Calculated properties

r²SCAN gives NiAs-type SnCu [P63/mmc, No. 194] (-2.4% biaxial strain in the (10-10) plane) a density of states N(E) averaged over approximately E_F ± 0.2 eV of 0.308 states/eV per atom, an average v_F of 11.94 10⁵ m/s and an avg. in-plane stress (+ = tension) of -3.214 GPa. SCAN+rVV10 gives Pd5Pb [R32, No. 155] a density of states N(E) averaged over approximately E_F ± 0.2 eV of 0.675 states/eV per atom. optPBE-vdW gives CsCl-type MnRh a density of states N(E) averaged over approximately E_F ± 0.2 eV of 0.825 states/eV per atom, an average v_F of 3.864 10⁵ m/s, a spin polarization ratio near the Fermi energy of 78.17 % and a max. atomic spin moment m_s of 3.466 μB. As measured, MnRh (tetragonal CuAu (L1_0) type, P4/mmm) has an ordered moment of 2.3 μB (for Mn, 77 K, neutron diffraction). HSE06 predicts that PdSi2P3 [Imm2] (on the lattice of NiSi2P3) has a density of states N(E) averaged over approximately E_F ± 0.2 eV of 0.087 states/eV per atom.